DFT results

[r2SCAN+rVV10] organosilicate glass (SiCOH) with two methyl groups to three Si (modelled as Si27C18O45H54), reaction Si-CH3 + HBr → Si-Br + CH4 of one molecule with one Si-CH3 bond, at one 1.85 Å bond picked as typical, with the attacked Si bonded to 3 O and 1 C, and the leaving C to 3 H and 1 Si at angles of 108°, 112° and 113° to the bond, in the product (remark: the glass is a bond-switching model): Si–Br_mol distance at the attacked Si = 2.21 Å
[r2SCAN+rVV10] hydrogenated amorphous silicon carbonitride (SiCN:H) with 39% H (modelled as Si36N22C28H54), reaction Si-H + HBr → Si-Br + H2 of one molecule with one Si-H bond, at one 1.5 Å bond picked for a low transition state, with the attacked Si bonded to 1 H, 1 N and 2 C, and the leaving H to 1 Si, in the product (remark: the glass is a bond-switching model): Si–Br_mol distance at the attacked Si = 2.28 Å